{"formula": "S substituting for Si at the Σ9 (221)[1-10] symmetric tilt grain boundary in fluorite CoSi2", "case": "most stable site, one solute atom per 1.27 nm²", "xc": "r2SCAN", "shortest S-Co distance from the solute [Å]": 2.13, "shortest S-Si distance from the solute [Å]": 2.23, "S solute charge from Bader analysis [e]": -0.91, "atomic volume of the S solute (Voronoi) [Å³]": 14.3}
{"formula": "sulfur substituted for silicon at the coincidence interface between silicon-terminated CoSi2(111) and nitrogen-terminated WC-structured TaN(0001)", "case": "most stable site, one solute atom per 0.86 nm², matched at 7:12 surface cells, rotated by 10.9°, TaN strained by -2.2% and -2.2%", "xc": "r2SCAN", "remark": "an idealized interface, with no sites tried inside the TaN; a lower structure may exist; the clean interface may be only metastable", "shortest S-Co distance from the solute [Å]": 2.15, "shortest S-Si distance from the solute [Å]": 2.56, "S solute charge from Bader analysis [e]": -0.71, "atomic volume of the S solute (Voronoi) [Å³]": 13.5}